r2SCAN gives KSi in I41/acd a basal-plane hole effective mass of 1.3 m_0 and a hole mass parallel to the c-axis of 1.5 m_0.
r2SCAN predicts that hexagonal Laves phase MgIr2 has a wavelength of the reflectance dip of 630 nm and a reflectivity at the dip of 60 %.
r2SCAN predicts that CaYbGe2N4 in I-4 has a nearest-neighbour Ge–N distance of 1.87 Å, a nearest-neighbour Ca–N distance of 2.41 Å and a nearest-neighbour Yb–N distance of 2.41 Å.
r2SCAN predicts that Hf3Ru2Ag in P4/mmm has a resistivity–mean free path product along the worst axis of 27.4 ×10⁻¹⁶ Ω m².
r2SCAN predicts that ZrAu4 in Pnma has a C11 of 239 GPa, a C12 of 109 GPa, a C13 of 131 GPa, a C22 of 233 GPa, a C23 of 102 GPa and a C33 of 257 GPa.
r2SCAN gives MgTiCu2 in P4/mmm a mean Bader basin volume V_Bader of Mg of 6.0 Å³, a mean Bader basin volume V_Bader of Ti of 10.8 Å³ and a mean Bader basin volume V_Bader of Cu of 21.3 Å³.
r2SCAN shifted to the HSE06 gap gives Er2Ti2O5S2 in I4/mmm a refractive index in the long-wavelength limit of 2.38, an optical dielectric constant of 5.69, a real part of the complex refractive index at 589 nm of 2.51, a long-wavelength Δn of 0.053, a refractive-index anisotropy at 589 nm of 0.076 and an E_onset (direct absorption, α = 1/μm) of 2.74 eV.
r2SCAN gives TbCr4Al8 in I4/mmm an E_form of -0.3 eV atom⁻¹.
r2SCAN shifted to the HSE06 gap + SOC gives SrBiO2Br in Cmcm a na(589 nm) of 2.13, a refractive index at 589 nm for light polarized along b of 2.02 and a refractive index at 589 nm for light polarized along c of 2.17.
r2SCAN+U shifted to the HSE06 gap predicts that CrVO4 in P2/c has a computed excess of the optical onset over the energy gap of 0.20 eV, an E_onset (direct absorption, α = 10/μm) of 2.53 eV, an absorption coefficient at 589 nm from direct transitions of 0.00 per μm and a maximum theoretical PV efficiency for a 0.5-micrometer-thick absorber (direct absorption only) of 14.0 %.
HSE06 predicts that C6H10F6N2Si in P2/c has a computed band gap of 5.5 eV.
HSE06 predicts that GaSe2 in Pm has a computed lowest direct bandgap of 0.88 eV and a computed band gap with SOC of 0.81 eV.
r2SCAN predicts that Co2Ni7 in P-31m has a Drude plasma energy ħΩ_p of 6.32 eV, a square root of the mean-square Fermi velocity of 4.09 ×10⁵ m/s, a λ × ρ0 of 7.53 ×10⁻¹⁶ Ω m², a smallest principal plasma frequency of 6.00 eV, a max. plasma freq. of 6.48 eV and a resistivity scaling figure of merit ρλ for the best axis of 6.75 ×10⁻¹⁶ Ω m².
r2SCAN predicts that Zr2Se3 in P-31c (remark: metallic, and in good metals electrons carry most of the heat) has a bulk/shear modulus ratio of 1.56, a longitudinal acoustic velocity of 4.65 km s⁻¹, a transverse elastic wave velocity vt of 2.73 km s⁻¹, a mean sound velocity vm of 3.03 km s⁻¹, a Debye temperature TD of 314 K and a κ_min of 0.68 W m-1 K-1.
r2SCAN gives Mn2Co4GaGe in R-3m a Mn-3d N(EF) per eV per Mn atom of 0.51, a Co-3d N(EF) per eV per Co atom of 0.50, a Ga-4s N(EF) per eV per Ga atom of 0.017, a Ga-4p N(EF) per eV per Ga atom of 0.14, a Ge-4s N(EF) per eV per Ge atom of 0.017 and a Ge-4p N(EF) per eV per Ge atom of 0.14.
r2SCAN+rVV10 predicts that K3SnTe3 in P21/c has a barycentre of the filled part of the Te 5s band referenced to the valence band edge Ev of -9.98 eV, a 5p-projected electron count per Te site in the occupied bands of 4.9 and a barycentre of the filled part of the Te 5p band referenced to the valence band edge Ev of -1.21 eV.